DFT results

1. MoCu (Pnma): PET-OMAD-S (machine-learned potential) total energy with respect to the Pmma structure 16.27 meV per atom
2. GeSe (F-43m): rev-vdW-DF2 total energy with respect to the Pmma structure 189.5 meV per atom
3. rhombohedral AgMo (R3̄m, No. 166): LDA (remark: doubtful: it includes the strain energy of another functional's geometry) total energy with respect to the Pmma structure 16.93 meV per atom
4. cubic MnFe (Pm3̄m, No. 221): r2SCAN (remark: doubtful) total energy with respect to the Pmma structure -292.4 meV per atom